- In4C6Te5 (P3m1), temperature: 300: Boltzmann equation in r²SCAN+rVV10 (remark: without scattering by electrons) average lattice thermal conductivity at 300 K (r2SCAN+rVV10) 68.6 W/mK, r2SCAN BTE phonon thermal conductivity κph in the direction of poorest heat conduction at 300 K 0.39 W/mK, lattice thermal conductivity anisotropy ratio κ_max/κ_min at 300 K (BTE, r2SCAN) 261.46
- cubic cadmium telluride, temperature: 300: Boltzmann equation in r²SCAN+rVV10 average lattice thermal conductivity at 300 K (r2SCAN+rVV10) 5.6 W/mK, r2SCAN BTE phonon thermal conductivity κph in the direction of poorest heat conduction at 300 K 5.60 W/mK, lattice thermal conductivity anisotropy ratio κ_max/κ_min at 300 K (BTE, r2SCAN) 1.00, average phonon linewidth-to-frequency ratio at 300 K from the Boltzmann transport equation with r2SCAN 2.70 %, relative coherence contribution to the lattice thermal conductivity at 300 K (BTE, r2SCAN) 1.59 %; vs experiment: thermal conductivity = 0.06 W/(cm K) (298 K, approximate value)
- ordered SiTe0.5Se1.5 (C2), temperature: 300: Boltzmann equation in r²SCAN+rVV10 average lattice thermal conductivity at 300 K (r2SCAN+rVV10) 5.2 W/mK, r2SCAN BTE phonon thermal conductivity κph in the direction of poorest heat conduction at 300 K 4.50 W/mK, lattice thermal conductivity anisotropy ratio κ_max/κ_min at 300 K (BTE, r2SCAN) 1.40, average phonon linewidth-to-frequency ratio at 300 K from the Boltzmann transport equation with r2SCAN 0.71 %, relative coherence contribution to the lattice thermal conductivity at 300 K (BTE, r2SCAN) 0.96 %
- CaCo2SiO6 (C2/m), temperature: 300: Boltzmann equation in r²SCAN+rVV10 average lattice thermal conductivity at 300 K (r2SCAN+rVV10) 28.1 W/mK, r2SCAN BTE phonon thermal conductivity κph in the direction of poorest heat conduction at 300 K 8.85 W/mK, lattice thermal conductivity anisotropy ratio κ_max/κ_min at 300 K (BTE, r2SCAN) 4.40, average phonon linewidth-to-frequency ratio at 300 K from the Boltzmann transport equation with r2SCAN 0.59 %, relative coherence contribution to the lattice thermal conductivity at 300 K (BTE, r2SCAN) 1.21 %
- Ag2CdSiTe4 (I-42m), temperature: 300: Boltzmann equation in r²SCAN+rVV10 average lattice thermal conductivity at 300 K (r2SCAN+rVV10) 0.76 W/mK, r2SCAN BTE phonon thermal conductivity κph in the direction of poorest heat conduction at 300 K 0.61 W/mK, lattice thermal conductivity anisotropy ratio κ_max/κ_min at 300 K (BTE, r2SCAN) 1.37, average phonon linewidth-to-frequency ratio at 300 K from the Boltzmann transport equation with r2SCAN 5.37 %, relative coherence contribution to the lattice thermal conductivity at 300 K (BTE, r2SCAN) 13.42 %
- Cs2BiSb (P212121), temperature: 300: Boltzmann equation in r²SCAN+rVV10 average lattice thermal conductivity at 300 K (r2SCAN+rVV10) 0.28 W/mK, r2SCAN BTE phonon thermal conductivity κph in the direction of poorest heat conduction at 300 K 0.23 W/mK, lattice thermal conductivity anisotropy ratio κ_max/κ_min at 300 K (BTE, r2SCAN) 1.69, average phonon linewidth-to-frequency ratio at 300 K from the Boltzmann transport equation with r2SCAN 4.00 %, relative coherence contribution to the lattice thermal conductivity at 300 K (BTE, r2SCAN) 23.00 %
- Al2W3(PO4)2S6 (P321), temperature: 300: Boltzmann equation in r²SCAN+rVV10 average lattice thermal conductivity at 300 K (r2SCAN+rVV10) 21.3 W/mK, r2SCAN BTE phonon thermal conductivity κph in the direction of poorest heat conduction at 300 K 0.86 W/mK, lattice thermal conductivity anisotropy ratio κ_max/κ_min at 300 K (BTE, r2SCAN) 36.77, average phonon linewidth-to-frequency ratio at 300 K from the Boltzmann transport equation with r2SCAN 1.40 %, relative coherence contribution to the lattice thermal conductivity at 300 K (BTE, r2SCAN) 2.59 %
- Cs3RbPb2Ge2 (C2), temperature: 300: Boltzmann equation in r²SCAN+rVV10 average lattice thermal conductivity at 300 K (r2SCAN+rVV10) 0.18 W/mK, r2SCAN BTE phonon thermal conductivity κph in the direction of poorest heat conduction at 300 K 0.16 W/mK, lattice thermal conductivity anisotropy ratio κ_max/κ_min at 300 K (BTE, r2SCAN) 1.26, average phonon linewidth-to-frequency ratio at 300 K from the Boltzmann transport equation with r2SCAN 7.61 %, relative coherence contribution to the lattice thermal conductivity at 300 K (BTE, r2SCAN) 53.20 %
- MgZn2S3 (Imm2), temperature: 300: Boltzmann equation in r²SCAN+rVV10 average lattice thermal conductivity at 300 K (r2SCAN+rVV10) 17.8 W/mK, r2SCAN BTE phonon thermal conductivity κph in the direction of poorest heat conduction at 300 K 16.33 W/mK, lattice thermal conductivity anisotropy ratio κ_max/κ_min at 300 K (BTE, r2SCAN) 1.22, average phonon linewidth-to-frequency ratio at 300 K from the Boltzmann transport equation with r2SCAN 1.37 %, relative coherence contribution to the lattice thermal conductivity at 300 K (BTE, r2SCAN) 0.70 %
- ordered In0.25Al0.75Sb (P-43m), temperature: 300: Boltzmann equation in r²SCAN+rVV10 average lattice thermal conductivity at 300 K (r2SCAN+rVV10) 20.9 W/mK, r2SCAN BTE phonon thermal conductivity κph in the direction of poorest heat conduction at 300 K 20.92 W/mK, lattice thermal conductivity anisotropy ratio κ_max/κ_min at 300 K (BTE, r2SCAN) 1.00, average phonon linewidth-to-frequency ratio at 300 K from the Boltzmann transport equation with r2SCAN 0.36 %, relative coherence contribution to the lattice thermal conductivity at 300 K (BTE, r2SCAN) 0.64 %
- Sc6O4Se5 (C2/m), temperature: 300: Boltzmann equation in r²SCAN+rVV10 average lattice thermal conductivity at 300 K (r2SCAN+rVV10) 4.12 W/mK, r2SCAN BTE phonon thermal conductivity κph in the direction of poorest heat conduction at 300 K 2.67 W/mK, lattice thermal conductivity anisotropy ratio κ_max/κ_min at 300 K (BTE, r2SCAN) 2.41, mean relative phonon linewidth at 300 K (dispersion-corrected r2SCAN) 1.8 %, relative coherence contribution to the lattice thermal conductivity at 300 K (BTE, r2SCAN) 6.43 %
- GaPO4 (I-4), temperature: 300: Boltzmann equation in r²SCAN+rVV10 average lattice thermal conductivity at 300 K (r2SCAN+rVV10) 6.3 W/mK, r2SCAN BTE phonon thermal conductivity κph in the direction of poorest heat conduction at 300 K 5.24 W/mK, lattice thermal conductivity anisotropy ratio κ_max/κ_min at 300 K (BTE, r2SCAN) 1.31, average phonon linewidth-to-frequency ratio at 300 K from the Boltzmann transport equation with r2SCAN 2.31 %, relative coherence contribution to the lattice thermal conductivity at 300 K (BTE, r2SCAN) 2.41 %
- Rb2CuNbTe4 (Fddd), temperature: 300: Boltzmann equation in r²SCAN+rVV10 average lattice thermal conductivity at 300 K (r2SCAN+rVV10) 0.53 W/mK, r2SCAN BTE phonon thermal conductivity κph in the direction of poorest heat conduction at 300 K 0.27 W/mK, lattice thermal conductivity anisotropy ratio κ_max/κ_min at 300 K (BTE, r2SCAN) 3.15, average phonon linewidth-to-frequency ratio at 300 K from the Boltzmann transport equation with r2SCAN 4.78 %, relative coherence contribution to the lattice thermal conductivity at 300 K (BTE, r2SCAN) 19.84 %
- GeSi5 (I-4m2), temperature: 300: Boltzmann equation in r²SCAN+rVV10 average lattice thermal conductivity at 300 K (r2SCAN+rVV10) 66.7 W/mK, r2SCAN BTE phonon thermal conductivity κph in the direction of poorest heat conduction at 300 K 50.58 W/mK, lattice thermal conductivity anisotropy ratio κ_max/κ_min at 300 K (BTE, r2SCAN) 1.48, average phonon linewidth-to-frequency ratio at 300 K from the Boltzmann transport equation with r2SCAN 0.30 %, relative coherence contribution to the lattice thermal conductivity at 300 K (BTE, r2SCAN) 0.00 %
- CdAl2SiN4 (Pmn21), temperature: 300: Boltzmann equation in r²SCAN+rVV10 average lattice thermal conductivity at 300 K (r2SCAN+rVV10) 54.2 W/mK, r2SCAN BTE phonon thermal conductivity κph in the direction of poorest heat conduction at 300 K 46.51 W/mK, lattice thermal conductivity anisotropy ratio κ_max/κ_min at 300 K (BTE, r2SCAN) 1.32, average phonon linewidth-to-frequency ratio at 300 K from the Boltzmann transport equation with r2SCAN 0.42 %, relative coherence contribution to the lattice thermal conductivity at 300 K (BTE, r2SCAN) 0.35 %
- Tb4Mn3GeO14 (R-3m), temperature: 300: Boltzmann equation in r²SCAN+rVV10 (remark: without scattering by spins) average lattice thermal conductivity at 300 K (r2SCAN+rVV10) 4.9 W/mK
- ZnBe3Te4 (I-42m), temperature: 300: Boltzmann equation in r²SCAN+rVV10 average lattice thermal conductivity at 300 K (r2SCAN+rVV10) 22.8 W/mK, r2SCAN BTE phonon thermal conductivity κph in the direction of poorest heat conduction at 300 K 21.20 W/mK, lattice thermal conductivity anisotropy ratio κ_max/κ_min at 300 K (BTE, r2SCAN) 1.12, average phonon linewidth-to-frequency ratio at 300 K from the Boltzmann transport equation with r2SCAN 0.42 %, relative coherence contribution to the lattice thermal conductivity at 300 K (BTE, r2SCAN) 0.34 %
- GaGeAs (P3m1), temperature: 300: Boltzmann equation in r²SCAN+rVV10 average lattice thermal conductivity at 300 K (r2SCAN+rVV10) 40.2 W/mK, r2SCAN BTE phonon thermal conductivity κph in the direction of poorest heat conduction at 300 K 37.85 W/mK, lattice thermal conductivity anisotropy ratio κ_max/κ_min at 300 K (BTE, r2SCAN) 1.09, average phonon linewidth-to-frequency ratio at 300 K from the Boltzmann transport equation with r2SCAN 0.51 %, relative coherence contribution to the lattice thermal conductivity at 300 K (BTE, r2SCAN) 0.40 %
- CdIn2SnP4 (I-4), temperature: 300: Boltzmann equation in r²SCAN+rVV10 average lattice thermal conductivity at 300 K (r2SCAN+rVV10) 24.8 W/mK, r2SCAN BTE phonon thermal conductivity κph in the direction of poorest heat conduction at 300 K 23.68 W/mK, lattice thermal conductivity anisotropy ratio κ_max/κ_min at 300 K (BTE, r2SCAN) 1.07, average phonon linewidth-to-frequency ratio at 300 K from the Boltzmann transport equation with r2SCAN 0.33 %, relative coherence contribution to the lattice thermal conductivity at 300 K (BTE, r2SCAN) 0.38 %
- Be3SiAs2Po2 (P-4m2), temperature: 300: Boltzmann equation in r²SCAN+rVV10 average lattice thermal conductivity at 300 K (r2SCAN+rVV10) 43.9 W/mK, r2SCAN BTE phonon thermal conductivity κph in the direction of poorest heat conduction at 300 K 20.94 W/mK, lattice thermal conductivity anisotropy ratio κ_max/κ_min at 300 K (BTE, r2SCAN) 2.64, average phonon linewidth-to-frequency ratio at 300 K from the Boltzmann transport equation with r2SCAN 0.30 %, relative coherence contribution to the lattice thermal conductivity at 300 K (BTE, r2SCAN) 0.00 %
- InGa2P3 (I-4m2), temperature: 300: Boltzmann equation in r²SCAN+rVV10 average lattice thermal conductivity at 300 K (r2SCAN+rVV10) 48.2 W/mK, r2SCAN BTE phonon thermal conductivity κph in the direction of poorest heat conduction at 300 K 34.59 W/mK, lattice thermal conductivity anisotropy ratio κ_max/κ_min at 300 K (BTE, r2SCAN) 1.59, average phonon linewidth-to-frequency ratio at 300 K from the Boltzmann transport equation with r2SCAN 0.36 %, relative coherence contribution to the lattice thermal conductivity at 300 K (BTE, r2SCAN) 0.11 %
- Zn3SiP2Se2 (P-4m2), temperature: 300: Boltzmann equation in r²SCAN+rVV10 average lattice thermal conductivity at 300 K (r2SCAN+rVV10) 15.5 W/mK, r2SCAN BTE phonon thermal conductivity κph in the direction of poorest heat conduction at 300 K 11.22 W/mK, lattice thermal conductivity anisotropy ratio κ_max/κ_min at 300 K (BTE, r2SCAN) 1.57, average phonon linewidth-to-frequency ratio at 300 K from the Boltzmann transport equation with r2SCAN 0.90 %, relative coherence contribution to the lattice thermal conductivity at 300 K (BTE, r2SCAN) 0.65 %
- BeGeN2 (P-4m2), temperature: 300: Boltzmann equation in r²SCAN+rVV10 average lattice thermal conductivity at 300 K (r2SCAN+rVV10) 122.5 W/mK, r2SCAN BTE phonon thermal conductivity κph in the direction of poorest heat conduction at 300 K 71.84 W/mK, lattice thermal conductivity anisotropy ratio κ_max/κ_min at 300 K (BTE, r2SCAN) 2.06, average phonon linewidth-to-frequency ratio at 300 K from the Boltzmann transport equation with r2SCAN 0.20 %, relative coherence contribution to the lattice thermal conductivity at 300 K (BTE, r2SCAN) 0.00 %
- 2H-molybdenum disulfide, temperature: 300: Boltzmann equation in r²SCAN+rVV10 average lattice thermal conductivity at 300 K (r2SCAN+rVV10) 68.3 W/mK, r2SCAN BTE phonon thermal conductivity κph in the direction of poorest heat conduction at 300 K 4.39 W/mK, lattice thermal conductivity anisotropy ratio κ_max/κ_min at 300 K (BTE, r2SCAN) 22.87, average phonon linewidth-to-frequency ratio at 300 K from the Boltzmann transport equation with r2SCAN 0.19 %, relative coherence contribution to the lattice thermal conductivity at 300 K (BTE, r2SCAN) 0.05 %; vs experiment: thermal conductivity = 50 W/(m K) (multilayer, approximate)
- Mo2AsTe4 (P-3m1), temperature: 300: Boltzmann equation in r²SCAN+rVV10 average lattice thermal conductivity at 300 K (r2SCAN+rVV10) 19.2 W/mK, r2SCAN BTE phonon thermal conductivity κph in the direction of poorest heat conduction at 300 K 1.00 W/mK, lattice thermal conductivity anisotropy ratio κ_max/κ_min at 300 K (BTE, r2SCAN) 28.19, average phonon linewidth-to-frequency ratio at 300 K from the Boltzmann transport equation with r2SCAN 0.39 %, relative coherence contribution to the lattice thermal conductivity at 300 K (BTE, r2SCAN) 0.34 %
- BeSiSb2 (I-42d), temperature: 300: Boltzmann equation in r²SCAN+rVV10 average lattice thermal conductivity at 300 K (r2SCAN+rVV10) 80.3 W/mK, r2SCAN BTE phonon thermal conductivity κph in the direction of poorest heat conduction at 300 K 76.85 W/mK, lattice thermal conductivity anisotropy ratio κ_max/κ_min at 300 K (BTE, r2SCAN) 1.07, average phonon linewidth-to-frequency ratio at 300 K from the Boltzmann transport equation with r2SCAN 0.15 %, relative coherence contribution to the lattice thermal conductivity at 300 K (BTE, r2SCAN) 0.15 %
- ordered Cs0.875Li0.125Pb (Pa-3), temperature: 300: Boltzmann equation in r²SCAN+rVV10 average lattice thermal conductivity at 300 K (r2SCAN+rVV10) 0.12 W/mK, r2SCAN BTE phonon thermal conductivity κph in the direction of poorest heat conduction at 300 K 0.12 W/mK, lattice thermal conductivity anisotropy ratio κ_max/κ_min at 300 K (BTE, r2SCAN) 1.00, average phonon linewidth-to-frequency ratio at 300 K from the Boltzmann transport equation with r2SCAN 6.90 %, relative coherence contribution to the lattice thermal conductivity at 300 K (BTE, r2SCAN) 56.22 %
- indium monotelluride (R3m), temperature: 300: Boltzmann equation in r²SCAN+rVV10 average lattice thermal conductivity at 300 K (r2SCAN+rVV10) 5.3 W/mK, r2SCAN BTE phonon thermal conductivity κph in the direction of poorest heat conduction at 300 K 1.13 W/mK, lattice thermal conductivity anisotropy ratio κ_max/κ_min at 300 K (BTE, r2SCAN) 6.52, average phonon linewidth-to-frequency ratio at 300 K from the Boltzmann transport equation with r2SCAN 1.10 %, relative coherence contribution to the lattice thermal conductivity at 300 K (BTE, r2SCAN) 0.00 %; vs experiment: InTe (I4/mcm): thermal conductivity = 0.5 W/(m K) (300 K, lattice part, approximate)
- ordered InAs0.25P0.75 (I-42m), temperature: 300: Boltzmann equation in r²SCAN+rVV10 average lattice thermal conductivity at 300 K (r2SCAN+rVV10) 39.9 W/mK, r2SCAN BTE phonon thermal conductivity κph in the direction of poorest heat conduction at 300 K 39.28 W/mK, lattice thermal conductivity anisotropy ratio κ_max/κ_min at 300 K (BTE, r2SCAN) 1.03, average phonon linewidth-to-frequency ratio at 300 K from the Boltzmann transport equation with r2SCAN 0.62 %, relative coherence contribution to the lattice thermal conductivity at 300 K (BTE, r2SCAN) 0.31 %
- 15R-zinc sulfide, temperature: 300: Boltzmann equation in r²SCAN+rVV10 average lattice thermal conductivity at 300 K (r2SCAN+rVV10) 31.2 W/mK, r2SCAN BTE phonon thermal conductivity κph in the direction of poorest heat conduction at 300 K 30.48 W/mK, lattice thermal conductivity anisotropy ratio κ_max/κ_min at 300 K (BTE, r2SCAN) 1.03, average phonon linewidth-to-frequency ratio at 300 K from the Boltzmann transport equation with r2SCAN 1.57 %, relative coherence contribution to the lattice thermal conductivity at 300 K (BTE, r2SCAN) 0.60 %; vs experiment: ZnS (phase not stated): thermal conductivity = 0.27 W/(cm K) (300 K, pulse method)
- BeInAsTe (R3m), temperature: 300: Boltzmann equation in r²SCAN+rVV10 average lattice thermal conductivity at 300 K (r2SCAN+rVV10) 13.5 W/mK, r2SCAN BTE phonon thermal conductivity κph in the direction of poorest heat conduction at 300 K 8.51 W/mK, lattice thermal conductivity anisotropy ratio κ_max/κ_min at 300 K (BTE, r2SCAN) 1.87, average phonon linewidth-to-frequency ratio at 300 K from the Boltzmann transport equation with r2SCAN 0.87 %, relative coherence contribution to the lattice thermal conductivity at 300 K (BTE, r2SCAN) 1.19 %